Simulation summary

| Compound | Symmetry | Functional | Remark | Result |
|---|---|---|---|---|
| SrReO3 | Imma, #74 | r²SCAN | - | calculated bandgap energy 1.34 eV |
| Sr2Ag2NiO2Se2 | I4/mmm, #139 | r²SCAN | - | enthalpy of formation -1.50 eV per atom |
| Sr4FeO5 | Immm, #71 | r2SCAN+rVV10 | - | maximum on-site magnetic moment 3.24 μ_B; magnetic polarization J 0.00 T; energy gain of the FM state over the most stable alternative spin configuration -129 meV per magnetic atom |
| NiPd3Pt2Si3 | Amm2, #38 | GGA-PBE | - | enthalpy of formation -0.69 eV per atom |
| Mn5Co2GaC | I4mm, #107 | r²SCAN | - | net spin moment 0.67 μ_B/atom |
| Rb2PtBr5 | I4/mmm, #139 | HSEsol | - | volume 34.9 Å³ per atom |
| CoMnF6 | P-1, #2 | r2SCAN+U | - | maximum on-site magnetic moment 3.23 μ_B; magnetic polarization J 0.00 T; energy gain of the FM state over the most stable alternative spin configuration -86 meV per magnetic atom |
| CsLaZnTe3 | Cmcm, #63 | GGA-PBEsol | - | net spin moment 0.00 μ_B/atom |
| ThSbN | Cmcm, #63 | r²SCAN | - | density 8.75 g/cc; formation energy with respect to competing phases 84 meV per atom; atomization energy per atom 5.82 eV per atom; density of states at the Fermi energy 0.34 per eV per atom |
| Ti2Fe4GaAs | P4/mmm, #123 | r²SCAN | - | net spin moment 0.00 μ_B/atom |
| BaTbAgS3 | C2/m, #12 | r²SCAN | - | density 5.56 g/cc; formation energy with respect to competing phases 15 meV per atom |
| CaNiAs | P-6m2 | r²SCAN | - | rigidity modulus 42 GPa; E 108 GPa |
| SrCuCrF7 | C2/c, #15 | a study of an altermagnet's splitting in HSE06 (with r2SCAN's k-mesh correction) | from a coarse k-mesh | mean altermagnetic spin-splitting energy calculated with the HSE06 hybrid functional 0.070 eV |
| Na2Ti2Sb2O | I4/mmm | r²SCAN | - | maximum on-site magnetic moment 0.53 μ_B; magnetic polarization J 0.00 T; absolute DOS spin polarization at EF 0.0 %; energy gain of the FM state over the most stable alternative spin configuration -24 meV per magnetic atom |
| Ca2Pt3O8 | R-3m, #166 | HSE06 | - | calculated direct gap Eg^dir 3.09 eV |
| BaMn7O12 | Pm | r²SCAN | - | density 4.67 g/cc; formation energy with respect to competing phases 58 meV per atom; atomization energy per atom 5.09 eV per atom |